DFT results

We ran DFT-PBEsol on Bi$_{2}$AuHgAs$_{2}$ in Pm, No. 6 and found that its mean distance from the Au site to its 6 nearest neighbours is 2.789 Å.